## the gas-phase protolysis TiHCpCl2 + H2 → TiH2CpCl + HCl
transition-state theory with Eckart tunneling on PW6B95-D3(BJ)//ωB97X-D3(BJ) results
remark: the same calculation in ωB97M-V missed its lab check on rates
log10 k_HPL at 100 °C (k in cm³/molecule/s): -35.6
log10 k_HPL at 200 °C (k in cm³/molecule/s): -30.5
log10 k_HPL at 300 °C (k in cm³/molecule/s): -27.1
log10 k_HPL at 400 °C (k in cm³/molecule/s): -24.8